trigonal NiCoRuSi6 (space group P3m1, no. 156) / PET-OMat-S (machine-learned potential) / Hill shear modulus 39.41 GPa / Hill-averaged Young's modulus 108.8 GPa / single-crystal elastic constant C11 194.1 GPa / single-crystal elastic constant C12 117.9 GPa / single-crystal elastic constant C13 131.3 GPa / single-crystal elastic constant C33 220.8 GPa